optB88-vdW gives HfWS4 (Cmm2) a density of electronic states g(E) within roughly 0.2 eV on either side of the Fermi level of 0.607 states/eV per atom.
vdW-DF-cx predicts that TiLu2CaP4 (P2/m) has a density of electronic states g(E) within roughly 0.2 eV on either side of the Fermi level of 0.192 states/eV per atom.
r2SCAN+D3(BJ)-ATM gives Nb3Hf2Te4 (Cm) (sheared by +1.2% between the [001] and [010] axes) a density of electronic states g(E) within roughly 0.2 eV on either side of the Fermi level of 0.392 states/eV per atom.
GGA-PBEsol gives NiVLu2O6 (R-3) (remark: doubtful) a density of electronic states g(E) within roughly 0.2 eV on either side of the Fermi level of 0.414 states/eV per atom, a spin polarization near the Fermi level of -99.97 % and a maximum local spin moment of 1.365 μB.
r²SCAN predicts that WCo3Si4 (R3) has a density of electronic states g(E) within roughly 0.2 eV on either side of the Fermi level of 0.706 states/eV per atom.
GGA-PBEsol predicts that Mo2Zr2WC5 (R3m) has a density of electronic states g(E) within roughly 0.2 eV on either side of the Fermi level of 0.509 states/eV per atom.
r²SCAN predicts that InCuCo (I4mm) (P = 12 GPa) has a density of electronic states g(E) within roughly 0.2 eV on either side of the Fermi level of 0.457 states/eV per atom and a Fermi-surface average of vF of 4.108 10⁵ m/s.
PBEsol+SOC gives UAsS (I4/mmm) (remark: doubtful) a density of electronic states g(E) within roughly 0.2 eV on either side of the Fermi level of 1.300 states/eV per atom, a maximum local spin moment of 1.445 μB and a maximum absolute local orbital moment of 1.845 μB. Experimentally, UAsS (ZrSiS type, P4/nmm) has an ordered moment of 1.2 μB (for U).
DFT-LDA predicts that GaZn3Y4 (R-3m) has a density of electronic states g(E) within roughly 0.2 eV on either side of the Fermi level of 0.968 states/eV per atom.
r²SCAN gives AuPd3Fe (Cmcm) (in the FePd3Cu lattice) a density of electronic states g(E) within roughly 0.2 eV on either side of the Fermi level of 0.468 states/eV per atom, a spin polarization near the Fermi level of -42.75 % and a maximum local spin moment of 3.491 μB.
r²SCAN predicts that ordered PtSi0.25Ge0.75 (Pm) (+2% (100) biaxial strain) has a density of electronic states g(E) within roughly 0.2 eV on either side of the Fermi level of 0.271 states/eV per atom, a total energy per atom referenced to zero strain of 8.463 meV per atom and an average in-plane stress (σxx + σyy)/2 (tensile > 0) of 4.038 GPa.
r²SCAN predicts that Ge3SSe5 (P31m) (in the Pt3SSe5 lattice) has a density of electronic states g(E) within roughly 0.2 eV on either side of the Fermi level of 0.220 states/eV per atom.
BEEF-vdW predicts that Co2La2Mg (Cmmm) (-1.2% axial strain in the [001] direction) has a density of electronic states g(E) within roughly 0.2 eV on either side of the Fermi level of 1.158 states/eV per atom, a spin polarization near the Fermi level of -34.80 % and a maximum local spin moment of 0.921 μB.
r²SCAN gives A15 V3Ge (Pm-3n) (+2.25% shear strain between [001] and [110]) a density of electronic states g(E) within roughly 0.2 eV on either side of the Fermi level of 1.394 states/eV per atom, a total energy per atom referenced to zero strain of 0.855 meV per atom and a σ_shear of 1.092 GPa.
r2SCAN+rVV10 predicts that Pd3MnHf4 (P4/mmm) has a density of electronic states g(E) within roughly 0.2 eV on either side of the Fermi level of 0.712 states/eV per atom.
r2SCAN+rVV10 predicts that Lu3PdNi2 (P4/mmm) (-1% biaxial strain in the (100) plane) has a density of electronic states g(E) within roughly 0.2 eV on either side of the Fermi level of 0.557 states/eV per atom, a total energy per atom referenced to zero strain of 1.923 meV per atom and an average in-plane stress (σxx + σyy)/2 (tensile > 0) of -1.772 GPa.
HSE predicts that In4AuLiLa2 (Amm2) has a density of electronic states g(E) within roughly 0.2 eV on either side of the Fermi level of 0.416 states/eV per atom.
MS-PBEl gives Mo3CrAl2C2 (P3m1) (+2.25% shear strain between [1-100] and [11-20]) a density of electronic states g(E) within roughly 0.2 eV on either side of the Fermi level of 0.569 states/eV per atom.
r²SCAN predicts that Heusler InCo2Fe has a density of electronic states g(E) within roughly 0.2 eV on either side of the Fermi level of 0.673 states/eV per atom, a Fermi-surface average of vF of 3.611 10⁵ m/s, a spin polarization near the Fermi level of -49.22 %, a Voigt–Reuss–Hill shear modulus of 73.84 GPa, a Young's modulus (Voigt–Reuss–Hill average) of 192.3 GPa and an elastic stiffness constant C11 of 220.6 GPa.
DFT-LDA predicts that Cr3Mn3Ge2 (R32) has a density of electronic states g(E) within roughly 0.2 eV on either side of the Fermi level of 1.071 states/eV per atom.
SCAN predicts that Co2GaGe (Fm-3m) (+2.25% uniaxial strain along [111]) has a density of electronic states g(E) within roughly 0.2 eV on either side of the Fermi level of 0.318 states/eV per atom, a Fermi-surface average of vF of 6.203 10⁵ m/s, a spin polarization near the Fermi level of 23.18 %, a maximum local spin moment of 0.825 μB, a total energy per atom referenced to zero strain of 1.665 meV per atom and an axial stress under uniaxial loading (tensile positive) of 2.187 GPa.
SCAN predicts that NbS (P-6m2) has a density of electronic states g(E) within roughly 0.2 eV on either side of the Fermi level of 0.608 states/eV per atom and a Fermi-surface average of vF of 5.693 10⁵ m/s.
vdW-DF2 gives Hf5Se4 (I4/m) (remark: doubtful) a density of electronic states g(E) within roughly 0.2 eV on either side of the Fermi level of 0.469 states/eV per atom.
DFT-LDA predicts that P2O2Te (I4/mmm) has a density of electronic states g(E) within roughly 0.2 eV on either side of the Fermi level of 0.214 states/eV per atom.